Computed values

Within DFT-PBEsol, MoNi2Sn in Fm-3m (+1.5% biaxial strain in the (001) plane) is found to have a volume of 13.8 Å³/atom.

Within PBE0@PBE, Zn4S3Se in Pm, No. 6 is found to have a theoretical band gap of 3.85 eV.

AlB2-type YB2 in P6/mmm (+1.5% uniaxial strain along [1-100]) was studied in optB88-vdW, where its theoretical band gap equals 0.00 eV. Experimentally, unstrained YB2 (P6/mmm) has a band gap of 0 eV (metallic, no gap).

Hg2AsF in R3m, No. 160 was studied in PET-MAD-S 1.6 (machine-learned potential), where its volume equals 25.0 Å³/atom.

Pt4Ni4Ge3Si5 in Pm, No. 6 was studied in DFT-PBEsol, where its density of states within about 0.4 eV of the Fermi level equals 0.289 states/eV per atom.

Within DFT-PBE, Zr6Fe8Cu15 in Fm-3m, No. 225 is found to have a net magnetic moment of 0.61 μB/atom.

BaAg2Se2 in I4/mmm, No. 139 was studied in DFT (LDA), where its shear modulus (Hill average) equals 25.50 GPa, its Young's modulus (Hill average) equals 67.76 GPa, its elastic constant C11 equals 104.0 GPa, its elastic constant C12 equals 43.40 GPa and its elastic constant C13 equals 48.33 GPa.

Within GFN1-xTB (tight binding), W4S3Se5 in P3m1, No. 156 (P3m1 ordered phase, 15% dissimilar pairs) is found to have an energy relative to the P3m1 order with 30% unlike pairs of 8.151 meV/atom.